gas-phase reaction between MoO2I2 and SiH4 yielding the addition product Mo(SiH3O)(OH)I2 by ωB97M-V//ωB97X-D3(BJ) (remark: not checked against measurements) => enthalpy change from reactants to products at 298 K -107.9 kJ mol⁻¹, ΔG of reaction at 100 °C and 1 bar -65.4 kJ mol⁻¹, ΔG of reaction at 200 °C and 1 bar -53.3 kJ mol⁻¹, ΔG of reaction at 300 °C and 1 bar -41.2 kJ mol⁻¹, ΔG of reaction at 400 °C and 1 bar -29.3 kJ mol⁻¹
Si dangling bond with two N and one O back bonds near the Si(001)/Si2N2O interface, 3.4 Å into the amorphous Si2N2O from interface 2, total charge 0, reaction: Si• + H2 → Si-H + H by DFT-r2SCAN (remark: one path at one site in one model; the released atom ends up bonded, not free; not checked against measurements) => energy change from the isolated neutral dangling bond and gaseous H2 to the initial state 0.33 eV, relative energy of the transition state (zero: separated neutral dangling bond and H2 gas molecule) 1.12 eV, ΔE of reaction, isolated reactants to isolated products 0.98 eV